DFT (r2SCAN) run on Hf3Co8Ni4 (Fm-3m) finished: largest atomic moment = 1.60 μB, magnetisation = 0.72 T, size of the spin polarisation at Fermi level = 51 %, lead of parallel spins over the best other order = 68 meV per magnetic atom
DFT (r2SCAN) run on CoGe2O6 (P42/mnm) finished: largest atomic moment = 0.74 μB, magnetisation = 0.00 T, lead of parallel spins over the best other order = -8 meV per magnetic atom
r2SCANh run on Y7Cu16TaO32 (C2) (remark: the magnetic order is undecided) finished: largest atomic moment = 0.67 μB, magnetisation = 0.00 T, lead of parallel spins over the best other order = -1 meV per magnetic atom
r2SCAN+U run on Mg24CrV5O30 (P1) finished: largest atomic moment = 3.10 μB, lead of parallel spins over the best other order = -72 meV per magnetic atom
r2SCAN+U run on Ca3Mn2Si4O14 (C2/c) (remark: the magnetic order is undecided) finished: largest atomic moment = 3.33 μB, magnetisation = 0.34 T, lead of parallel spins over the best other order = 0.0 meV per magnetic atom
DFT (r2SCAN) run on MoMnP (P-62m) finished: largest atomic moment = 2.53 μB, magnetisation = 0.00 T, size of the spin polarisation at Fermi level = 0.00 %, lead of parallel spins over the best other order = -112 meV per magnetic atom
r2SCAN+U run on Cs2CeCuF6 (Fm-3m) (remark: the magnetic order is undecided) finished: largest atomic moment = 0.94 μB, magnetisation = 0.06 T, lead of parallel spins over the best other order = 0.0 meV per magnetic atom
DFT (r2SCAN) run on Mn2Fe5O2N6 (R3m) finished: largest atomic moment = 3.34 μB, magnetisation = 0.00 T, size of the spin polarisation at Fermi level = 0.00 %, lead of parallel spins over the best other order = -366 meV per magnetic atom
HSE06+D3 run on TaRe7Te8Se8Cl32 (P1) (remark: the magnetic order is undecided) finished: largest atomic moment = 0.59 μB, magnetisation = 0.02 T, lead of parallel spins over the best other order = 27 meV per magnetic atom
r2SCAN+rVV10 run on Cu2MgRe2Cl12 (P2) finished: largest atomic moment = 1.70 μB, magnetisation = 0.00 T, lead of parallel spins over the best other order = -25 meV per magnetic atom
DFT (r2SCAN) run on Li5CoN3 (C2/m) finished: largest atomic moment = 2.43 μB, magnetisation = 0.00 T, lead of parallel spins over the best other order = -156 meV per magnetic atom
r2SCAN+rVV10 run on AgAlF6 (R-3) finished: largest atomic moment = 1.01 μB, magnetisation = 0.26 T, lead of parallel spins over the best other order = 5 meV per magnetic atom
DFT (r2SCAN) run on CaScMg7Sn (P4/nmm) finished: largest atomic moment = 0.49 μB, magnetisation = 0.05 T, size of the spin polarisation at Fermi level = 7 %, lead of parallel spins over the best other order = 32 meV per magnetic atom
DFT (r2SCAN) run on Gd8RhTa7O32 (P1) (remark: the magnetic order is undecided) finished: largest atomic moment = 6.87 μB, magnetisation = 0.04 T, lead of parallel spins over the best other order = -5 meV per magnetic atom
DFT (r2SCAN) run on MnFe4Te4 (Pmm2) finished: largest atomic moment = 4.19 μB, magnetisation = 0.00 T, lead of parallel spins over the best other order = -97.4 meV per magnetic atom
DFT (r2SCAN) run on ZrCoP (P-62m) finished: largest atomic moment = 0.90 μB, magnetisation = 0.00 T, size of the spin polarisation at Fermi level = 0.00 %, lead of parallel spins over the best other order = -17 meV per magnetic atom
DFT (r2SCAN) run on Ni3RhPt2 (P2/m) finished: largest atomic moment = 1.02 μB, magnetisation = 0.67 T, size of the spin polarisation at Fermi level = 61 %
r2SCAN+rVV10 run on GdBi11Ge12Te36 (C2) (remark: the magnetic order is undecided) finished: largest atomic moment = 7.05 μB, magnetisation = 0.04 T, lead of parallel spins over the best other order = 0.0 meV per magnetic atom
DFT (r2SCAN) run on Mn8Ga2Al7Sn (Cmcm) finished: largest atomic moment = 3.14 μB, magnetisation = 0.00 T, size of the spin polarisation at Fermi level = 0.00 %, lead of parallel spins over the best other order = -25 meV per magnetic atom
hybrid DFT (HSE06) run on Cu2In2O5 (Pna2_1) (remark: the magnetic order is undecided) finished: largest atomic moment = 0.72 μB, magnetisation = 0.00 T, lead of parallel spins over the best other order = -1 meV per magnetic atom
DFT (r2SCAN) run on copper(II) niobate (Immm) finished: largest atomic moment = 0.65 μB, magnetisation = 0.00 T, lead of parallel spins over the best other order = -11 meV per magnetic atom
DFT (r2SCAN) run on Sc4N3Br (P3m1) finished: largest atomic moment = 0.16 μB, magnetisation = 0.05 T, size of the spin polarisation at Fermi level = 23 %, lead of parallel spins over the best other order = 6.8 meV per magnetic atom
DFT (r2SCAN) run on K4Cu3NiS5 (Pm) (remark: the magnetic order is undecided) finished: largest atomic moment = 0.51 μB, magnetisation = 0.03 T, size of the spin polarisation at Fermi level = 82 %, lead of parallel spins over the best other order = 0.0 meV per magnetic atom
r2SCAN+U run on Ni4Ta7VO24 (P1) finished: largest atomic moment = 1.71 μB, magnetisation = 0.00 T, lead of parallel spins over the best other order = -3 meV per magnetic atom